Computed values

rubidium aluminate (Fd$\bar{3}$m, No. 227), electron carriers / HSE06 with spin–orbit coupling / Seebeck coefficient α for a doping density of 1e+18/cm³ at 900 K -516 μV/K / Seebeck coefficient α for a doping density of 1e+19/cm³ at 900 K -319 μV/K / Seebeck coefficient α for a doping density of 1e+20/cm³ at 900 K -141 μV/K